Simulation summary

Formula  Space group  Case  Theory  Result  experimental value
HfSi5C6  Pm, #6  -  MACE-MPA-0 (machine-learned potential)  lowest zone-center optical phonon frequency (negative if imaginary) 67.35 1/cm  -
YSc4InN6  Cm, #8  -  PET-OMat-S (machine-learned potential)  lowest zone-center optical phonon frequency (negative if imaginary) 116.1 1/cm  -
Rb3BrI2  P4/mmm, #123  -  DFT (LDA)  lowest zone-center optical phonon frequency (negative if imaginary) 33.19 1/cm  -
LiSrHfBiO6  F-43m, #216  -  DFT (PBEsol)  lowest zone-center optical phonon frequency (negative if imaginary) -210.2 1/cm  -
KO3Br  R3m, #160  ε_biax = -1% in the (0001) plane  DFT (PBE)  lowest zone-center optical phonon frequency (negative if imaginary) 68.67 1/cm; average high-frequency dielectric constant 2.737; long-wavelength index of refraction (isotropic average) 1.655; n_e − n_o -0.139  unstrained KO3Br (trigonal, R3m): refractive index 1.599 (at 589 nm, along c)
Mn2FeNi  P4/mmm, #123  -  MEAM (force field)  lowest zone-center optical phonon frequency (negative if imaginary) 102.3 1/cm  -
AlVSe4  I-4, #82  -  PET-OMAD-S+D3(BJ) (machine-learned potential)  lowest zone-center optical phonon frequency (negative if imaginary) 61.27 1/cm  -
ordered GaTe0.5Se0.5  R3m, #160  ε_biax = -0.5% in the (0001) plane  PBE+D3(BJ)  lowest zone-center optical phonon frequency (negative if imaginary) 49.30 1/cm  -
Li2PbSi  P63/mmc, #194  -  revPBE  lowest zone-center optical phonon frequency (negative if imaginary) -81.55 1/cm  -
CuAlTi2O6  R3  -1.5% biaxial strain in the (0001) plane  DFT (PBEsol)  lowest zone-center optical phonon frequency (negative if imaginary) 99.74 1/cm  -
ordered Zr0.5Ti0.5S2  P2/c, #13  -  PET-OMat-S (machine-learned potential)  lowest zone-center optical phonon frequency (negative if imaginary) 22.81 1/cm  -
MnRu2CoGe2  P3m1, #156  -  SevenNet-l3i5 (machine-learned potential)  lowest zone-center optical phonon frequency (negative if imaginary) 71.00 1/cm  -